{"compound": "CaZnTeO5", "space_group": "C2/c", "method": "r2SCAN meta-GGA", "mean atoms-in-molecules (AIM) basin volume for Ca [Å3]": 12.7, "mean atoms-in-molecules (AIM) basin volume for Zn [Å3]": 10.7, "mean atoms-in-molecules (AIM) basin volume for Te [Å3]": 8.5, "mean atoms-in-molecules (AIM) basin volume for O [Å3]": 14.3}
{"compound": "orthorhombic Ag2Au3In", "space_group": "Cmmm", "method": "r2SCAN meta-GGA", "formation energy [eV per atom]": -0.11}
{"compound": "Ca2TaN3", "space_group": "Cmc21", "method": "r2SCAN meta-GGA", "incompressibility [GPa]": 95}
{"compound": "BaCa5Zn4", "space_group": "P4/mmm", "method": "r2SCAN meta-GGA", "hyperbolic spectral bandwidth Δ(ħω) [eV]": 0.00, "mean ε2 over 800–2500 nm (interband only, no Drude term)": 24}
{"compound": "tetragonal Ca2PbSnTe4", "space_group": "P4/mmm", "method": "r2SCAN+rVV10", "me* (∥ ab) [m_e]": 0.13, "electron m* (∥ c) [m_e]": 0.60}
{"compound": "LaSiBO5 stillwellite", "space_group": "P31", "method": "r2SCAN meta-GGA", "electric field gradient (EFG) Vzz at lanthanum nuclei [×10²¹ V/m²]": -17.8, "asymmetry parameter of the electric field gradient at La": 0.40, "La quadrupolar coupling constant CQ (absolute value) [MHz]": 88.7, "frequency of the uppermost La NQR line [MHz]": 18.7, "electric field gradient (EFG) Vzz at silicon nuclei [×10²¹ V/m²]": 4.01, "asymmetry parameter of the electric field gradient at Si": 0.95}
{"compound": "triclinic Sr(OH)Cl·4H2O", "space_group": "P-1", "method": "r2SCAN+rVV10", "second-order elastic constant C24 [GPa]": 0.9, "second-order elastic constant C25 [GPa]": -0.7, "second-order elastic constant C26 [GPa]": 2.0, "second-order elastic constant C34 [GPa]": 0.7, "second-order elastic constant C35 [GPa]": -9.2, "second-order elastic constant C36 [GPa]": 2.0}
{"compound": "orthorhombic CuAu5Ga2", "space_group": "Pbam", "method": "r2SCAN meta-GGA", "bare conduction-electron plasma energy Ep [eV]": 5.96, "smallest principal Drude plasma energy ħω_p [eV]": 4.80, "Q_LSP (−ε′/ε″) at 633 nm": 0.80, "αs (opaque sample) [%]": 26, "daylight transmission at 10 nm thickness [%]": 23, "hyperbolic spectral bandwidth Δ(ħω) [eV]": 0.00}
{"compound": "CaMg14CoO16", "space_group": "Pmmm", "method": "r2SCAN+U", "band-gap shift per unit pressure [meV/GPa]": -7.7, "theoretical band-gap deformation potential dE_g/d ln V [eV]": 1.25, "logarithmic derivative of the magnetic moment with respect to volume": 0.03, "bulk modulus B [GPa]": 163}
{"compound": "Fe2Ni3Rh", "space_group": "Cmmm", "method": "r2SCAN meta-GGA", "cell volume per atom [Å^3/atom]": 11.7}
{"compound": "Ba4PdPt", "space_group": "C2/m", "method": "r2SCAN+rVV10", "incompressibility [GPa]": 15}
{"compound": "SrEr2Se4", "space_group": "Pnma", "method": "r2SCAN+rVV10 shifted to the HSE06 gap", "remark": "4f levels left out", "theoretical absorption onset energy minus bandgap [eV]": 0.79, "direct optical absorption onset E_onset at 10 μm⁻¹ [eV]": 3.58, "direct absorption coefficient at 589 nm [per μm]": 0.00, "limiting efficiency of a 0.5-micrometre-thick solar cell based on the direct absorption spectrum [%]": 5.4}
{"compound": "monoclinic BiCuS2", "space_group": "Pm", "method": "r2SCAN meta-GGA", "electron effective mass at 7° from [10−1] [m_e]": 0.30, "electron effective mass at 17° from [101] [m_e]": 0.56, "electron effective mass along [010] [m_e]": 0.69}
{"compound": "monoclinic Sr2Pd2Pb", "space_group": "C2/c", "method": "r2SCAN meta-GGA", "real part of the dielectric constant at a wavelength of 633 nm": -3.3, "ε″(633 nm)": 14}
{"compound": "Ag5ScSe4", "space_group": "C2/m", "method": "r2SCAN meta-GGA", "formation energy [eV per atom]": -0.53}
{"compound": "orthorhombic ScZr2As", "space_group": "Cmcm", "method": "r2SCAN meta-GGA", "second-order elastic constant C44 [GPa]": 51.6, "second-order elastic constant C55 [GPa]": 89.9, "second-order elastic constant C66 [GPa]": 47.4}